the coincidence interface of Ir(111) with N-terminated wurtzite AlN(000-1), matched at 4:3 surface cells, rotated by 30°, AlN strained by 1% and 1% by r²SCAN (remark: an idealized interface) => lowest formation energy of an interfacial Ir vacancy (against bulk Ir) 1.85 eV, lowest formation energy of an interfacial Ir interstitial (against bulk Ir) 0.6 eV